DFT results

LDA run on monoclinic ordered Sn0.2Ge0.8Se0.4Te0.6 (space group Cm) (remark: doubtful: it includes the strain energy of another functional's geometry) finished: enthalpy of formation = -0.15 eV/atom